Compound & Space group & Functional & net spin moment [Bohr magnetons per atom] \\
\hline
Th$_{2}$BaNa$_{2}$N$_{4}$ & R-3m & r²SCAN+rVV10 & 0.00 \\